LDA gives magnesium-site tungsten in antifluorite dimagnesium carbide (1 in 32) (remark: doubtful: it includes the strain energy of another functional's geometry) a substitution energy of 3.18 eV.
r2SCAN gives a (010)-oriented surface of NaC (sodium carbide) (Immm) (13.5 Å film) an electron affinity of 2.00 eV.
PBE0 gives a neutral aluminum-on-gallium antisite defect (site 2 of 5) in Ga5Al3Se4S4 (P3m1) (48-atom cell) a calculated widest gap near the Fermi level of 2.274 eV and a calculated gap between filled and empty levels of 2.274 eV.
PBEsol predicts that a neutral vacant tellurium site (site 1 of 2) in a sheet of CuAlTe2 (copper aluminum ditelluride) (36-atom cell, from the pure elements) has a formation energy of 1.52 eV.
r2SCAN predicts that a neutral interstitial hydrogen atom in Mo2CSi (P-6m2) (36-atom cell, from the pure elements) has a formation energy of 0.26 eV.
PBEsol predicts that a (100)-oriented surface of Ag2In2Sn (P4/mbm) (12.3 Å film) has a calculated band gap of 0.00 eV.
r2SCAN gives iridium-site tin in YIrAsO (P4/nmm) (1 in 8) a lattice constant a of 3.998 Å, a lattice constant c of 8.444 Å and a change in volume per atom of 3.212 %.
HISS+SOC gives the (110) surface of TaCoCuAl (F-43m) (6.3 Å film) a work function of 4.75 eV.